At the HSE06 level, LaYbH2O4 (Pm, No. 6) (-0.8% biaxial strain parallel to (100)) shows a longest distance from Yb to its first shell of neighbours of 2.433 Å and a strain normal to the (100) plane of 0.756 %.